DFT results

Within r²SCAN molecular dynamics, the recoil ejection of Hf from the surface of monoclinic-phase HfO2 (-111), bare prior to replacing O with 2 Cl (0.8 per square nanometre) (kick along the outward normal to Hf, 5 Hf-O and 2 Hf-Cl bonds to the surface, 1.77 Å below the highest atom, 1.31 nm² cell at 0 K) (remark: not checked against measurements) is found to have an estimated asymptotic outward kinetic energy of HfCl2O for an initial recoil energy of 25.53 eV of 4.19 eV, an estimated asymptotic outward kinetic energy of HfCl2O for an initial recoil energy of 28.31 eV of 7.08 eV and an estimated asymptotic outward kinetic energy of HfCl2O for an initial recoil energy of 34.81 eV of 12.39 eV.